When Ni6Pd3CoFeMn (Pm) is calculated with PBEsol, the Fe–neighbour distance averaged over the 12 closest atoms is 2.550 Å and the Co–neighbour distance averaged over the 12 closest atoms is 2.539 Å.